Simulation summary

tetragonal Cd$_2$ZrScBi$_2$ (P$\bar{4}$m2); vdW-DF-cx (remark: doubtful: it includes the strain energy of another functional's geometry); energy of mixing from CdScBi and CdZrBi in the P4/nmm structure: 28.50 meV/atom